First-principles data

Mg2Al2Se5 (P-3m1) by rev-vdW-DF2 -> ΔH_f -1.05 eV/atom
Sc4N(001) surface (C2/c) by r2SCAN+rVV10 -> surface energy 1.38 J/m2
Fe2Ni5Ga (Fmmm) by r2SCAN -> shear modulus G 84 GPa, Young's modulus E 220 GPa
Rh (elemental rhodium), (331) surface plane by r2SCAN -> WF 4.67 eV; vs measured: Rh (fcc, Fm-3m): work function = 4.8 eV (photoelectric)
Y8GaB32 (Imm2), NM calculation by r2SCAN -> ΔH_f -0.55 eV/atom
ScSb3Te6(0001) surface (R-3m) by r2SCAN+rVV10 -> ionization energy 5.35 eV
BiRhS (P213) by r2SCAN+rVV10 -> volumetric mass density 9.79 g/cm3, energy above the lowest-energy combination of other phases -76 meV atom⁻¹, cohesive energy E_c 4.34 eV/atom; vs measured: density = 9.88 g/cm³ (pyrite-type derivative, 298 K, X-ray density)
EuAg4Ga (Cmmm) by r2SCAN -> elongation of the equilibrium morphology 1.08, flatness of the equilibrium crystal shape 1.07, fraction of the Wulff shape covered by the predominant {hkl} family 36 %, weighted surface energy of the Wulff shape 0.895 J/m2, energy of formation for a particle 5 nanometres in size -0.080 eV/atom, degree of sphericity of the equilibrium crystal habit 0.96